With HSE, we obtain for ZrRuFeSn (space group No. 129) a calculated VBM–CBM gap of 1.1 eV.
Calculations on SrCaFeGeO6 (space group No. 216) with PBEsol+DMFT yield a calculated VBM–CBM gap of 0.0 eV.
With HSE, we obtain for tritungsten carbide (W3C) (space group No. 62) a calculated VBM–CBM gap of 0.0 eV.
With DFT-LDA, we obtain for Cu2InGa4 (space group C2/m) (+3% biaxial strain in the (100) plane) a calculated VBM–CBM gap of 0.0 eV.
Calculations on CrAu3 (space group No. 221) (up-up-down magnetic order) with MS0 yield a calculated VBM–CBM gap of 0.0 eV.
With optB88-vdW, we obtain for BaSn2 (space group No. 62) (remark: doubtful: the gap is so narrow that the bands may be crossed or inverted) a calculated VBM–CBM gap of 0.1 eV.
With rev-vdW-DF2, we obtain for In2HfBr5I (space group No. 107) a calculated VBM–CBM gap of 2.4 eV.
With r2SCAN+SOC, we obtain for Sr2Ga2Bi (space group No. 65) a calculated VBM–CBM gap of 0.0 eV.
With r2SCAN+D4, we obtain for LiCuS (space group No. 63) a calculated VBM–CBM gap of 1.4 eV. When LiCuS (phase not stated) is measured, the optical gap is 2.0 eV (indirect transition assumed, sputtered film, optical transmission and reflection).
With HSEsol, we obtain for AgSbS (space group Pnma) a calculated VBM–CBM gap of 0.8 eV.
Calculations on YSc2Ga3N6 (space group No. 8) (same cell size and shape as YSc2In3N6) with DFT-LDA (remark: doubtful: a control may not isolate what it is meant to, or may not be quite as described) yield a calculated VBM–CBM gap of 1.0 eV.
Calculations on L10 AuCu (space group P4/mmm) (+1.6% uniaxial strain along [110], other dimensions held) with WC yield a calculated VBM–CBM gap of 0.0 eV.
Calculations on double perovskite Ca2CoWO6 (FM state) with r²SCAN yield a calculated VBM–CBM gap of 0.9 eV.
With HSEsol, we obtain for ScAl3S4F4 (space group No. 156) a calculated VBM–CBM gap of 4.6 eV.
Calculations on InGa3Al4As8 (space group No. 5) (pressure: 3 GPa) with r2SCANh yield a calculated VBM–CBM gap of 1.9 eV.
With HSE, we obtain for A15 Cr3Ru (space group No. 223) a calculated VBM–CBM gap of 0.0 eV. When it is measured, the band gap is 0 eV (Cr3Si type, a metal, no gap).
With PBEsol+SOC, we obtain for FePdNi6 (space group No. 123) a calculated VBM–CBM gap of 0.0 eV.
With PBEsol+DMFT, we obtain for NiAlAsSe (space group R3m) (on the lattice of ZnAlAsSe) a calculated VBM–CBM gap of 0.0 eV.
Calculations on Au2PdIn (space group No. 139) with HSE yield a calculated VBM–CBM gap of 0.0 eV.
With r²SCAN, we obtain for ScZr5 (space group No. 8) (pressure: 2 GPa) a calculated VBM–CBM gap of 0.0 eV.
Calculations on silver dicyanamide (AgC2N3) (space group No. 62) (+3% biaxial (001) strain at constant perpendicular cell length) with GGA-PBEsol yield a calculated VBM–CBM gap of 3.4 eV.
Calculations on Sn3CGe2 (space group No. 115) (under uniaxial strain of +0.75% in the [001] direction) with HSE yield a calculated VBM–CBM gap of 0.0 eV.
With DFT-LDA, we obtain for Nb2SSeTe2 (space group No. 156) (-0.5% isotropic strain within the (0001) plane) a calculated VBM–CBM gap of 0.0 eV.
With sX-LDA, we obtain for SnGeSi10 (space group No. 156) (remark: doubtful: the gap is so narrow that the bands may be crossed or inverted) a calculated VBM–CBM gap of 0.1 eV.